## IrAl31Bi16Sb16 (space group C2), (210) surface
r²SCAN+rVV10 results
surface energy: 0.7 J/m²